Sc4MgPd5 (P4/mmm) was studied in r²SCAN, where its width of the hyperbolic frequency range equals 0.00 eV and its interband ε_2 averaged over 800–2500 nm equals 19.